Calculated properties

hydrogenated amorphous silicon carbonitride (SiCN:H) with 39% H (modelled as Si36N22C28H54), reaction Si-CH3 + HF → Si-F + CH4 of one molecule with one Si-CH3 bond, at one 1.87 Å bond picked for a low transition state, with the attacked Si bonded to 2 N and 2 C, and the leaving C to 3 H and 1 Si at angles of 110°, 111° and 113° to the bond, with the molecule beside it, before it reacts; r2SCAN+rVV10 (remark: the glass is a bond-switching model); interatomic distance from the attacked Si center to the leaving-group C: 1.86 Å; distance of the molecule's fluorine atom from the attacked silicon atom: 4.05 Å; distance of the transferred hydrogen atom from the molecule's fluorine atom: 1.00 Å; interatomic distance between the departing C and the migrating H: 4.14 Å